Simulation summary

With DFT-r2SCAN, we obtain for tetragonal BaCuFSe(100) surface (space group No. 129) (8.3 Å film) a surface energy per unit area of 0.46 J/m^2. Calculations on an Ag_Pt center (12-fold site) in tetragonal GeInPt₅ (space group No. 123) (1 in 20) with DFT-PBEsol yield a substitution energy E_sub of 0.06 eV. With DFT-PBEsol, we obtain for hexagonal Ge₃Y₂Zn₆ (space group No. 189) (remark: without LO-TO splitting) a highest Γ-point phonon frequency of 256 cm⁻¹. With r2SCAN+D3(BJ), we obtain for triclinic AuO₁₂Y₇ (space group No. 1) (middle pair) (remark: doubtful: it includes the strain energy of another functional's geometry) an E_int of the pair (< 0 for attraction) of -1.435 eV.